First-principles data

Ca4ScSbSe4 (space group I4/m, No. 87) was studied in vdW-DF3-opt2, where its energy of formation equals -1.81 eV per atom.
Within DFT-r2SCAN, platinum hydride (space group F-43m, No. 216) is found to have an energy of formation of 0.13 eV per atom.
Within DFT-r2SCAN, GeIrO4 (space group I4_1md, No. 109) is found to have an energy of formation of -1.35 eV per atom.
H3SBr (space group R3m, No. 160) was studied in rev-vdW-DF2, where its energy of formation equals -0.21 eV per atom.